DFT results

| Formula | Space group | System | Theory | E(ε) − E(0) [meV atom⁻¹] | Shear stress component [GPa] |
|---|---|---|---|---|---|
| In3AlP4 | No. 160 | +1.5% shear deformation between [11-20] and [0001] | PBEsol | 0.515 | 0.457 |